A 2D form of SbBiSeTe<sub>2</sub> (R3m, no. 160) (3 monolayers) was studied in HSE06@PBE (remark: doubtful), where its EA equals 4.33 eV.